First-principles data

## CO$_{2}$ (space group C2/c, no. 15), P = 3 GPa
DFT (LDA) results
hole mass (harmonic mean over directions): 2.369 m_e